Calculated properties

We ran r2SCAN meta-GGA on an O atom (bonded to 3 In and 1 Zn; 2.76 Å from the defect) at an O vacancy (charge +2; the missing O was bonded to 1 In and 2 Zn; nearest metals In at 2.2 Å, Zn at 2.4 Å, Zn at 2.5 Å, Ga at 2.7 Å and Ga at 2.8 Å) in amorphous InGaZnO4 (remark: such values missed their lab check; a learned potential made the glass) and found that its quadrupole coupling C_Q of ¹⁷O is 3.25 MHz and its field-gradient asymmetry η is 0.61.